{"compound": "monoclinic ZrTiO4", "space_group": "P2_1/m", "method": "GGA-PBEsol", "formation energy [eV/atom]": -3.27, "measured": "ZrTiO4 (Pbcn): formation enthalpy -2024.1 kJ/mol (298 K)"}
{"compound": "orthorhombic ZrSi3O8", "space_group": "Fmm2", "method": "r²SCAN", "formation energy [eV/atom]": -3.12}
{"compound": "cubic Os2Hg2O7", "space_group": "Fd-3m", "method": "GGA-PBEsol", "remark": "doubtful: it includes the strain energy of another functional's geometry", "formation energy [eV/atom]": -0.83}
{"compound": "orthorhombic ZnSn5Se6", "space_group": "Cmm2", "method": "DFT-LDA", "formation energy [eV/atom]": -0.30}